Computed values

KH2PO3Te in Cm, no. 8, uniaxial strain ∥ [010]: +2.4%, transverse dimensions constant
functional: DFT (PBEsol)
electron effective mass m*: 0.57 m_0

In3Te2S in P-3m1, +1.5% biaxial strain in the (0001) plane
functional: RPBE+D3
DOS near E_F (about ±0.2 eV): 0.451 states/eV per atom

Zr3TiO8 in I-42m, no. 121
functional: DFT (PBE)
V/N: 11 A^3/atom

MgCdZn2O4 in Pm
functional: DFT (PBEsol)
calculated E_gap: 0.8 eV